Simulation summary

| Crystal | Case | Functional | Remark | Arrhenius activation energy of the defect diffusivity (q = +2, 100–400 °C) [eV] | Common logarithm of the pre-exponential diffusion constant D₀ in cm² s⁻¹, charge state +2, 100 to 400 °C |
|---|---|---|---|---|---|
| an O vacancy in amorphous InGaZnO4 of low density (5.53 g/cm³) | 168-atom sample no. 8 | HISS + transition-state theory with r2SCAN prefactors | a learned potential made the glass; not checked against measurements | 1.44 | -2.2 |